First-principles data

## a 4-atom Ni cluster on Si(111), with one CH3 on each top Si atom, lowest form found, unreacted with the surface
PBEsol results
remark: the same calculation in r2SCAN+rVV10 missed its lab check; an atom lies within the surface; may include a change of the surface itself; includes the cost of raising sunken adatoms to the surface; the flat form isn't level
energy gain per atom on clustering of isolated adatoms (positive if clustering is favourable): -0.10 eV
energy to remove one atom from the cluster as an isolated adatom: -0.92 eV

## vacancy-compensated Er-doped Pca2₁ HfO$_2$, Er on 6.25% of cation sites and vacancies on 1.56% of O sites, stress-free, Hf$_{30}$Er$_2$O$_{63}$ SQS supercell, one configuration
r²SCAN+rVV10 results
remark: not checked against measurements
mean high-frequency relative permittivity: 4.67